Calculations on substitutional Ag on the Au site (Ag_Au) in B11 AuTi (6.25% Ag) with DFT (r2SCAN) yield a lattice parameter along the a axis of 3.319 angstrom, a unit cell dimension c of 6.109 angstrom, an average bond length at the dopant site (14 nearest neighbors) of 2.988 angstrom and a lattice volume change on a per-atom basis of -0.026 %.